## delafossite InCuO2 (R-3m), neutral copper on the indium site, 28-atom cell
PBEsol results
remark: doubtful
computed largest gap near EF: 0.231 eV

## GaCo3 (P6_3/mmc)
PBE results
mean density of states in a window of roughly ±0.2 eV centred on EF: 1.274 states/eV per atom
spin polarization ratio near the Fermi energy: -77.31 %
highest spin magnetic moment among all atomic sites: 1.339 μB

## ordered Mg0.6Zn0.4O (C2/m), (100) face, 4.4 Å film
SevenNet-l3i5 (machine-learned potential) results
surface formation energy: 2.21 J/m^2

## PdRuGeSi (P2_1), (100) face, 4.8 Å film
PET-MAD-S 1.6 (machine-learned potential) results
remark: doubtful: the cells may differ in a second way, such as a distortion that only some of them made, so their differences needn't come from the stated change
surface formation energy: 1.44 J/m^2

## TiHf2NbO8 (Pmmm)
rSCAN results
remark: doubtful
mean density of states in a window of roughly ±0.4 eV centred on EF: 0.235 states/eV per atom
spin polarization ratio near the Fermi energy: 40.98 %

## ordered Mg0.5Zn0.5O (R-3m)
PBE results
remark: doubtful: it includes the strain energy of another functional's geometry
ΔHf: -1.92 eV per atom

## AlGa4N3P2 (R3m), (11-20) face, 6.8 Å film
LDA results
VBM depth below vacuum: 5.49 eV

## ordered W0.375Mo0.625N (Pm), neutral vacancy on the molybdenum sublattice (site 4 of 5), 32-atom cell, from the pure elements
r2SCAN results
formation energy: 0.56 eV

## InSbTe2Se, two-dimensional (2D) nanosheet
PBEsol results
remark: doubtful
VBM depth below vacuum: 4.82 eV

## Bi3SbS2Te3Se (Cm)
r²SCAN+D3(BJ) results
calculated density: 6.947 g/cm³
average nearest-neighbor distance: 2.869 angstrom
unit-cell edge length a: 20.03 angstrom
lattice parameter b: 4.203 angstrom
c-axis length: 7.286 angstrom
lattice angle β of the conventional cell: 96.57 degrees

## 2H-WTe2 (P6_3/mmc), two-dimensional (2D) nanosheet, 3 layers
PBE results
electron band mass: 0.45 m_e

## Al2NiRu (P4/mmm), (110) face, 10.5 Å film
LDA (VWN) results
remark: doubtful: it includes the strain energy of another functional's geometry
surface formation energy: 2.32 J/m^2

## BiSbSeTe2 (P-1), neutral vacancy on the antimony sublattice, 30-atom cell, from the pure elements
rev-vdW-DF2 results
formation energy: 2.23 eV

## AlNiCoRu (F-43m), neutral nickel on the cobalt site, 32-atom cell, from the pure elements
PBEsol results
formation energy: -0.33 eV

## Hf2ZrC2N (P3m1), Sn substituting for Hf (next to 6 C), under +2.4% of biaxial strain in the (0001) plane, 25% Sn
PBE results
unit-cell edge length a: 3.356 angstrom
c-axis length: 7.982 angstrom
doped-site bond distance d_avg, averaged over the 6 nearest neighbours: 2.404 angstrom
volume change per atom: 0.663 %

## 4H-CdI2, selenium incorporated on the iodine sublattice (site 1 of 2), 1 in 16
PBE+D3 results
remark: doubtful
cell spin magnetic moment: 1 μB